Calculated properties

Compound	Space group	Case	Functional	Remark	Average electron effective mass [m0]
InGaPAs	Pmm2	-	DFT (r2SCAN)	-	0.06
KHI2	#166	-	HISS	-	0.41
LiCu2InTiSe4	#111	-	hybrid DFT (HSE06)	-	1.04
C4O2Se4	#14	under biaxial strain of +0.75% in the (010) plane	r2SCAN+D4	-	2.36
C6H17BiN2O5	#2	-	DFT (r2SCAN)	-	1.77
C3H12GaN	#160	-	HSE06+D3(BJ)	doubtful	2.70
C6H8Cl2N2Pt	#13	-	hybrid DFT (HSE06)	-	1.41
TlMgBiI6	P312	-	DFT (r2SCAN)	-	1.17
ordered Cd0.2Zn0.8Se	#119	in the PbZn4Se5 lattice	TASK	-	0.15
BaCa3Ge4O12	#6	(100)-plane biaxial strain: -3.6%, cell clamped out of plane	DFT-PBEsol	-	0.43
C3H12AlN	#160	-	rVV10	doubtful	1.77
CuZnHgBSe4	#82	uniaxial ε_[100] = +1%, ε_⊥ = 0	DFT-PBEsol	doubtful: the gap is so narrow that the bands may be inverted	0.05
BaMgAg2V2O8	#147	-	hybrid DFT (HSE06)	-	0.75
C6I6	P21/c	-2.25% biaxial strain in the (001) plane	r2SCAN+D3(BJ)-ATM	-	0.62
Hg2Zn3SSe4	#160	-	DFT (r2SCAN)	-	0.06
C4S6	#14	(010)-plane biaxial strain: -3%, cell clamped out of plane	r2SCAN+D3(BJ)	doubtful	1.50
Ac2SH4	R-3m	-	mBJ	-	0.82
ordered Mo0.5W0.5O3	#99	-2.4% uniaxial deformation along [110]	rev-vdW-DF2	doubtful: the gap is so narrow that the bands may be inverted	0.36
Ca3PClBr2	#123	in the Ca3AsClBr2 lattice	HLE16	-	0.68
C5H5FIN	#11	at 1.5 GPa	rVV10	doubtful	1.44
KIrS2	#194	-	hybrid DFT (HSE06)	-	0.40
LaGaH4F2	#139	-	DFT (r2SCAN)	-	0.91
C4Cl3CoO4Si	#146	at 3 GPa	r2SCAN+D3(BJ)	-	5.80
N2O	Pnma	at 2 GPa	HSE06+D3	-	1.55
C10H6F6N2O2	#2	at 2 GPa	r2SCAN+D4	-	1.90
KLiZnTe2	#119	-	DFT (r2SCAN)	-	0.20
orthorhombic MgSiN2	Pna21	at 6 GPa	AK13	-	0.41
CI3F	#62	at 3 GPa	r2SCAN+rVV10	doubtful	1.33
β-PbO	#57	under biaxial strain of +1.2% in the (100) plane	revTPSS	-	0.33
PbZn5Se6	#156	-	DFT (LDA)	-	0.81
ZrPt2Se6	#12	under biaxial strain of +2.4% in the (001) plane	r2SCAN+D3(BJ)	-	0.68
LiBa4Nb3O12	#229	-	DFT-PBEsol	-	0.79